Relaxed structures from a DFT study of interstitial Li at the P core of the 90° Shockley partial in GaP (F-43m)

They can include metastable forms and reference structures, such as a clean host or a free molecule. Learned potentials proposed many of the starting structures, and made any amorphous part.

The defect in the dipole's cell (Ga288LiP288, charge -2, net moment 1 μB), relaxed in r2SCAN:
577
Lattice="18.8726 -18.9398 0.0166 21.1277 18.9398 -0.0294 0 0 15.4207" pbc="T T T"
P 19.642 -16.174 0.016
Ga 21.844 -15.372 0.015
P 21.748 -13.009 0.008
Ga 17.298 -12.226 0.01
P 10.556 -9.864 0.014
P 17.275 -9.858 0.006
Ga 19.506 -9.069 0.005
P 19.548 -6.705 0.006
P 26.166 -6.703 -0.002
Ga 8.266 -5.876 0.01
Ga 21.779 -5.909 0.003
Ga 28.388 -5.943 0.012
P 28.453 -3.581 0.006
P 8.181 -3.514 0.01
P 21.905 -3.545 0.003
Ga 3.67 -2.752 0.011
Ga 17.495 -2.757 0.004
Ga 24.143 -2.747 -0.002
P 17.824 -0.407 0.005
Ga 1.096 0.403 0.024
Ga 7.599 0.397 0.046
Ga 20.057 0.403 -0.002
P 34.076 2.694 -0.006
P 20.321 2.76 -0.004
Ga 29.421 3.476 0.03
Ga 15.995 3.611 -0.003
Ga 22.562 3.563 -0.008
Ga 36.295 3.55 -0.012
P 22.673 5.925 -0.008
P 29.423 5.87 0
P 16.067 5.951 -0.005
Ga 18.272 6.723 -0.009
Ga 24.913 6.711 -0.009
Ga 31.674 6.677 -0.012
P 11.664 9.065 -0.015
P 18.296 9.073 -0.012
P 24.951 9.078 -0.011
Ga 13.885 9.801 -0.006
Ga 20.505 9.868 -0.014
Ga 27.187 9.872 -0.009
P 13.871 12.134 0.009
P 20.474 12.224 -0.021
P 27.166 12.241 -0.017
Ga 22.685 13.022 -0.019
P 22.586 15.38 -0.026
Ga 30.689 -2.897 0.139
P 3.334 -0.396 0.072
Ga 13.377 0.592 0.234
P 31.302 -0.606 0.566
Ga 11.158 0.59 1.294
P 33.338 -0.609 1.624
P 11.772 -3.43 1.786
P 10.546 2.835 1.823
P 16.311 -16.183 1.94
Ga 18.53 -15.375 1.944
P 18.421 -13.015 1.937
P 25.04 -12.972 1.912
Ga 13.9 -12.269 1.936
Ga 20.64 -12.222 1.934
P 13.905 -9.877 1.931
P 20.613 -9.86 1.931
P 27.216 -9.846 1.913
Ga 16.149 -9.075 1.936
Ga 22.829 -9.057 1.93
Ga 29.434 -9.112 1.928
Ga 9.437 -9.03 1.942
P 29.429 -6.777 1.939
P 16.195 -6.701 1.939
P 22.866 -6.7 1.929
P 9.451 -6.632 1.933
Ga 18.443 -5.915 1.935
Ga 25.087 -5.913 1.926
Ga 11.709 -5.818 1.871
P 25.193 -3.554 1.926
P 4.835 -3.527 1.945
P 18.574 -3.55 1.94
Ga 33.774 -2.927 1.884
Ga 27.419 -2.786 1.941
Ga 14.121 -2.699 1.902
Ga 20.827 -2.747 1.93
P 21.146 -0.393 1.917
P 27.711 -0.431 1.892
Ga 23.422 0.405 1.882
Ga 37.793 0.401 1.882
P 4.074 2.768 1.923
P 17.032 2.76 1.923
P 23.68 2.763 1.906
Ga 32.815 3.4 1.914
Ga 25.956 3.53 1.902
Ga 6.241 3.62 1.889
Ga 19.245 3.559 1.925
Ga 12.708 3.675 1.895
P 32.785 5.818 1.912
P 19.353 5.919 1.921
P 26.04 5.907 1.908
P 12.759 6.002 1.918
Ga 14.976 6.718 1.924
Ga 21.574 6.718 1.92
Ga 28.295 6.692 1.925
Ga 8.366 6.756 1.872
P 14.985 9.056 1.929
P 21.611 9.08 1.917
P 28.326 9.08 1.916
Ga 17.189 9.843 1.916
Ga 23.837 9.876 1.916
P 17.157 12.19 1.907
P 23.815 12.241 1.912
Ga 19.353 12.997 1.905
Ga 26.043 13.048 1.916
P 19.254 15.352 1.891
Ga 21.44 16.166 1.897
P 21.144 18.529 1.9
Ga 31.653 -6.099 1.975
P 31.641 -3.793 2.043
Ga 7.065 -2.681 1.977
P 14.627 -0.384 1.975
Ga 4.468 0.412 1.984
Ga 16.821 0.396 1.951
P 30.457 2.668 2.003
P 6.751 -0.324 2.099
Ga 29.914 0.332 2.185
P 11.312 -0.349 3.519
Ga 26.128 -9.071 3.846
Ga 12.786 -9.037 3.85
P 12.811 -6.641 3.83
P 34.855 -3.635 3.842
Ga 10.756 -2.643 3.766
P 24.428 -0.393 3.842
P 36.703 -0.441 3.764
Ga 34.422 0.233 3.787
Ga 1.085 0.402 3.845
Ga 26.673 0.404 3.837
P 34.016 2.659 3.839
P 13.736 2.767 3.81
P 20.335 2.76 3.847
P 7.28 2.893 3.837
Ga 15.944 3.546 3.845
Ga 36.278 3.511 3.843
Ga 22.578 3.558 3.84
Ga 9.475 3.666 3.768
P 22.687 5.926 3.841
P 9.464 6.004 3.791
Ga 18.252 6.697 3.848
Ga 24.929 6.717 3.839
Ga 31.655 6.664 3.835
Ga 11.669 6.755 3.843
P 11.665 9.087 3.846
P 18.282 9.054 3.845
P 24.972 9.093 3.839
Ga 20.493 9.856 3.844
Ga 27.213 9.903 3.844
P 20.46 12.215 3.838
P 27.221 12.292 3.838
Ga 16.055 12.96 3.837
Ga 22.671 13.012 3.836
P 22.563 15.371 3.829
Ga 18.143 16.138 3.817
P 19.648 -16.175 3.867
Ga 21.853 -15.372 3.868
P 15.045 -13.056 3.862
P 21.746 -13.013 3.861
Ga 17.283 -12.247 3.863
Ga 23.951 -12.211 3.854
P 10.553 -9.874 3.865
P 17.269 -9.877 3.859
P 23.918 -9.855 3.854
Ga 19.501 -9.08 3.858
P 19.548 -6.715 3.856
P 26.144 -6.725 3.855
Ga 28.359 -5.976 3.867
Ga 15.077 -5.879 3.863
Ga 21.777 -5.909 3.855
Ga 8.338 -5.774 3.867
P 28.408 -3.637 3.874
P 15.175 -3.508 3.872
P 21.906 -3.549 3.853
P 8.362 -3.36 3.871
Ga 3.641 -2.762 3.861
Ga 17.467 -2.743 3.862
Ga 24.14 -2.748 3.855
P 3.314 -0.402 3.862
P 17.811 -0.394 3.91
Ga 13.521 0.387 3.884
Ga 20.063 0.401 3.862
P 27.033 2.753 3.857
Ga 29.335 3.513 3.914
P 16.041 5.906 3.851
P 29.395 5.892 3.872
Ga 13.89 9.805 3.867
P 13.875 12.131 3.89
Ga 30.61 -2.902 3.957
P 30.853 -0.616 4.039
Ga 7.737 0.588 4.097
Li 32.141 1.168 4.727
Ga 9.952 0.584 5.163
Ga 37.752 0.378 5.739
P 10.519 2.831 5.678
Ga 12.72 3.584 5.745
Ga 8.37 6.746 5.733
P 21.147 18.538 5.744
P 16.295 -16.197 5.797
Ga 18.517 -15.389 5.792
P 18.413 -13.024 5.791
P 25.038 -12.973 5.793
Ga 13.91 -12.261 5.791
Ga 20.634 -12.229 5.788
P 13.905 -9.874 5.774
P 20.607 -9.866 5.787
P 27.22 -9.85 5.77
Ga 16.15 -9.081 5.784
Ga 22.823 -9.061 5.779
Ga 29.434 -9.097 5.787
Ga 9.434 -9.039 5.793
P 29.433 -6.765 5.794
P 16.197 -6.711 5.778
P 22.857 -6.704 5.784
P 9.448 -6.64 5.792
Ga 31.646 -6.031 5.831
Ga 18.443 -5.923 5.781
Ga 25.077 -5.916 5.783
Ga 11.705 -5.824 5.776
P 4.81 -3.554 5.779
P 18.573 -3.562 5.777
P 25.176 -3.559 5.79
P 11.759 -3.431 5.774
Ga 20.82 -2.757 5.777
Ga 27.399 -2.783 5.8
Ga 33.783 -2.836 5.779
Ga 7.025 -2.697 5.779
Ga 14.079 -2.68 5.821
P 33.484 -0.537 5.771
P 21.123 -0.403 5.78
P 27.647 -0.429 5.803
Ga 4.305 0.402 5.817
Ga 16.669 0.401 5.832
Ga 23.35 0.415 5.764
P 30.445 2.653 5.848
P 4.065 2.77 5.782
P 17.013 2.754 5.778
P 23.656 2.769 5.778
Ga 19.241 3.544 5.772
Ga 32.841 3.484 5.843
Ga 6.242 3.619 5.785
Ga 25.92 3.559 5.783
P 12.749 5.939 5.756
P 19.351 5.909 5.773
P 26.027 5.926 5.779
P 32.784 5.86 5.774
Ga 14.961 6.699 5.78
Ga 21.574 6.706 5.77
Ga 28.282 6.701 5.8
P 14.979 9.044 5.795
P 21.61 9.069 5.768
P 28.321 9.085 5.781
Ga 17.183 9.839 5.773
Ga 23.835 9.863 5.767
P 17.153 12.188 5.77
P 23.806 12.226 5.761
Ga 19.347 13.004 5.765
Ga 26.032 13.028 5.76
P 19.247 15.362 5.758
Ga 21.437 16.173 5.757
P 31.638 -3.717 5.878
P 6.491 -0.381 5.851
P 14.375 -0.327 5.94
Ga 29.922 0.209 6.01
P 9.799 -0.372 7.367
Ga 10.404 -2.666 7.612
Ga 9.491 3.637 7.621
P 19.64 -16.179 7.721
Ga 21.842 -15.376 7.721
P 15.056 -13.032 7.72
P 21.745 -13.013 7.716
Ga 17.288 -12.233 7.719
Ga 23.94 -12.185 7.708
P 10.548 -9.874 7.725
P 17.267 -9.866 7.716
P 23.916 -9.837 7.708
Ga 12.791 -9.066 7.706
Ga 19.499 -9.076 7.714
Ga 26.132 -9.065 7.696
P 12.836 -6.684 7.683
P 19.536 -6.712 7.715
P 26.15 -6.718 7.707
Ga 28.367 -5.963 7.717
Ga 8.266 -5.877 7.72
Ga 15.094 -5.909 7.708
Ga 21.765 -5.916 7.711
P 21.878 -3.555 7.713
P 28.426 -3.62 7.723
P 34.846 -3.641 7.713
P 8.181 -3.516 7.719
P 15.221 -3.547 7.704
Ga 3.666 -2.753 7.719
Ga 17.491 -2.762 7.709
Ga 24.105 -2.753 7.707
P 17.817 -0.412 7.709
P 24.355 -0.395 7.712
P 36.769 -0.426 7.695
Ga 34.519 0.301 7.658
Ga 1.08 0.397 7.728
Ga 20.047 0.401 7.698
Ga 26.583 0.403 7.687
P 27.014 2.744 7.716
P 34.054 2.672 7.714
P 7.332 2.781 7.69
P 20.321 2.757 7.706
P 13.807 2.889 7.699
Ga 36.271 3.538 7.7
Ga 15.999 3.608 7.706
Ga 22.561 3.56 7.709
P 16.07 5.949 7.708
P 22.674 5.922 7.705
P 29.396 5.862 7.731
P 9.46 5.978 7.655
Ga 11.671 6.726 7.68
Ga 18.275 6.723 7.701
Ga 24.914 6.71 7.711
Ga 31.649 6.663 7.717
P 11.667 9.063 7.687
P 18.296 9.073 7.7
P 24.951 9.076 7.702
Ga 13.878 9.827 7.721
Ga 20.505 9.868 7.696
Ga 27.188 9.867 7.711
P 20.471 12.225 7.691
P 27.166 12.237 7.696
Ga 16.05 12.964 7.701
Ga 22.683 13.021 7.69
P 22.582 15.38 7.683
Ga 18.131 16.153 7.69
Ga 30.629 -2.851 7.816
P 3.324 -0.397 7.776
Ga 7.598 0.396 7.754
Ga 29.331 3.467 7.789
P 13.855 12.166 7.751
Ga 13.382 0.59 7.941
P 30.983 -0.558 8
Ga 11.16 0.589 9.002
P 11.771 -3.432 9.495
P 33.363 -0.5 9.504
P 10.547 2.835 9.533
P 16.317 -16.181 9.645
Ga 18.529 -15.376 9.647
P 18.422 -13.015 9.643
P 25.041 -12.974 9.62
Ga 13.896 -12.27 9.649
Ga 20.639 -12.225 9.642
P 13.901 -9.878 9.64
P 20.608 -9.864 9.639
P 27.221 -9.848 9.619
Ga 16.146 -9.077 9.646
Ga 22.823 -9.066 9.638
Ga 29.445 -9.119 9.629
P 29.441 -6.788 9.631
P 16.189 -6.703 9.649
P 22.851 -6.71 9.638
P 9.45 -6.635 9.643
Ga 18.436 -5.919 9.645
Ga 25.07 -5.931 9.632
Ga 11.709 -5.82 9.58
P 25.154 -3.574 9.631
Ga 20.805 -2.753 9.643
Ga 27.369 -2.807 9.629
Ga 33.768 -2.795 9.629
Ga 14.121 -2.701 9.612
P 27.599 -0.448 9.597
Ga 23.306 0.416 9.637
Ga 37.805 0.399 9.614
P 4.072 2.767 9.63
P 17.033 2.755 9.633
P 23.656 2.767 9.643
Ga 32.824 3.386 9.639
Ga 6.24 3.618 9.597
Ga 19.246 3.554 9.637
Ga 12.71 3.676 9.604
P 32.781 5.811 9.626
P 19.355 5.915 9.63
P 26.031 5.917 9.643
P 12.759 6.003 9.627
Ga 14.976 6.72 9.633
Ga 21.574 6.717 9.632
Ga 8.368 6.754 9.579
P 14.986 9.06 9.641
P 21.613 9.079 9.626
P 28.327 9.068 9.639
Ga 17.19 9.846 9.63
Ga 23.837 9.878 9.628
P 17.159 12.193 9.626
P 23.816 12.243 9.621
Ga 19.352 13.003 9.619
Ga 26.043 13.049 9.626
P 19.256 15.357 9.61
Ga 21.441 16.168 9.61
P 21.155 18.53 9.619
Ga 9.435 -9.034 9.656
Ga 31.632 -5.991 9.704
P 18.558 -3.555 9.652
P 4.835 -3.526 9.653
Ga 7.065 -2.681 9.685
P 14.627 -0.385 9.685
P 21.069 -0.395 9.652
Ga 4.464 0.412 9.688
Ga 16.823 0.392 9.662
P 30.468 2.616 9.715
Ga 25.934 3.546 9.656
Ga 28.295 6.675 9.667
P 31.602 -3.654 9.779
P 6.749 -0.324 9.807
Ga 29.839 0.282 9.856
P 11.313 -0.349 11.228
Ga 34.455 0.36 11.387
P 12.81 -6.639 11.541
P 28.334 -3.755 11.541
P 34.859 -3.614 11.547
Ga 10.756 -2.643 11.475
P 36.729 -0.412 11.519
Ga 26.583 0.376 11.501
P 34.069 2.717 11.546
P 13.734 2.766 11.521
P 7.279 2.894 11.547
Ga 36.294 3.547 11.537
Ga 9.475 3.667 11.477
P 9.465 6.005 11.501
P 20.466 12.214 11.546
P 27.221 12.295 11.548
Ga 16.057 12.979 11.55
Ga 22.675 13.014 11.546
P 22.57 15.372 11.539
Ga 18.147 16.169 11.531
P 19.648 -16.174 11.575
Ga 21.851 -15.375 11.577
P 15.069 -13.025 11.57
P 21.743 -13.017 11.57
Ga 17.298 -12.23 11.57
Ga 23.947 -12.222 11.562
P 10.553 -9.875 11.576
P 17.276 -9.865 11.569
P 23.908 -9.87 11.563
Ga 19.505 -9.075 11.567
Ga 26.118 -9.1 11.552
Ga 12.787 -9.035 11.56
P 26.119 -6.763 11.559
P 19.545 -6.713 11.567
Ga 28.342 -6.07 11.555
Ga 15.076 -5.879 11.575
Ga 21.771 -5.914 11.565
Ga 8.339 -5.773 11.577
P 21.887 -3.555 11.566
P 15.171 -3.508 11.585
P 8.363 -3.359 11.58
Ga 3.646 -2.76 11.57
Ga 24.115 -2.761 11.56
Ga 17.462 -2.744 11.579
P 3.324 -0.4 11.573
P 17.792 -0.394 11.636
P 24.363 -0.403 11.561
Ga 1.098 0.405 11.557
Ga 13.521 0.387 11.595
Ga 20.034 0.405 11.603
P 27.055 2.715 11.582
P 20.325 2.761 11.568
Ga 29.402 3.431 11.645
Ga 15.943 3.541 11.554
Ga 22.564 3.567 11.567
P 29.418 5.839 11.603
P 16.042 5.9 11.557
P 22.681 5.933 11.56
Ga 18.253 6.692 11.556
Ga 24.921 6.729 11.563
Ga 31.67 6.661 11.555
Ga 11.671 6.757 11.553
P 18.287 9.048 11.552
P 11.666 9.09 11.556
P 24.97 9.101 11.555
Ga 13.886 9.824 11.568
Ga 20.495 9.856 11.553
Ga 27.214 9.907 11.558
P 13.872 12.158 11.585
Ga 30.465 -2.907 11.718
Ga 7.737 0.589 11.805
P 29.898 -0.605 12.225
Ga 9.951 0.584 12.871
P 27.851 -0.59 13.229
P 33.517 -0.453 13.345
Ga 37.8 0.401 13.441
P 10.518 2.831 13.388
Ga 8.371 6.746 13.445
P 16.309 -16.179 13.502
Ga 18.527 -15.38 13.504
P 18.42 -13.017 13.501
P 25.038 -12.973 13.504
Ga 13.94 -12.223 13.496
Ga 20.638 -12.227 13.5
P 20.607 -9.865 13.497
P 27.222 -9.85 13.481
P 13.923 -9.846 13.486
Ga 16.164 -9.064 13.494
Ga 22.822 -9.069 13.49
Ga 29.438 -9.101 13.503
Ga 9.437 -9.036 13.502
P 29.436 -6.766 13.506
P 16.205 -6.698 13.49
P 22.851 -6.713 13.493
P 9.449 -6.638 13.503
Ga 31.649 -6.031 13.529
Ga 18.45 -5.915 13.495
Ga 25.071 -5.946 13.489
Ga 11.705 -5.822 13.487
P 4.812 -3.55 13.49
P 18.578 -3.555 13.493
P 25.149 -3.593 13.49
P 11.758 -3.43 13.486
Ga 27.369 -2.894 13.46
Ga 20.825 -2.753 13.497
Ga 33.758 -2.819 13.455
Ga 7.028 -2.695 13.489
Ga 14.077 -2.68 13.534
P 21.131 -0.399 13.507
Ga 4.31 0.404 13.53
Ga 23.361 0.418 13.498
P 4.064 2.772 13.494
P 17.007 2.754 13.492
P 23.665 2.772 13.492
Ga 19.232 3.547 13.489
Ga 32.929 3.524 13.492
Ga 6.241 3.619 13.496
Ga 12.718 3.585 13.456
Ga 25.937 3.553 13.48
P 12.747 5.94 13.468
P 19.347 5.91 13.486
P 26.034 5.923 13.488
P 32.838 5.9 13.482
Ga 14.96 6.695 13.482
Ga 21.568 6.711 13.484
Ga 28.293 6.695 13.501
P 14.982 9.038 13.487
P 21.608 9.073 13.48
P 28.325 9.082 13.487
Ga 17.188 9.831 13.476
Ga 23.832 9.87 13.48
P 17.165 12.179 13.465
P 23.808 12.231 13.473
Ga 19.355 13.004 13.471
Ga 26.033 13.033 13.47
P 19.261 15.363 13.458
Ga 21.449 16.176 13.467
P 21.178 18.542 13.465
P 31.623 -3.696 13.573
P 6.495 -0.379 13.563
Ga 16.66 0.402 13.555
P 30.69 2.683 13.58
P 14.368 -0.326 13.656
Ga 31.349 0.373 13.79
P 9.8 -0.371 15.077
Ga 10.404 -2.665 15.324
Ga 34.546 0.339 15.278
Ga 26.848 0.391 15.315
Ga 9.49 3.636 15.333
P 15.066 -13.021 15.429
Ga 23.944 -12.18 15.42
P 23.922 -9.83 15.419
Ga 12.798 -9.057 15.417
Ga 26.14 -9.056 15.409
P 12.84 -6.677 15.396
Ga 15.099 -5.903 15.42
P 34.859 -3.652 15.37
P 15.225 -3.542 15.417
P 24.534 -0.399 15.352
P 36.769 -0.427 15.373
P 27.102 2.743 15.376
P 7.331 2.782 15.402
P 13.804 2.89 15.41
P 9.459 5.978 15.368
Ga 11.668 6.727 15.395
Ga 16.061 12.944 15.387
Ga 18.144 16.145 15.382
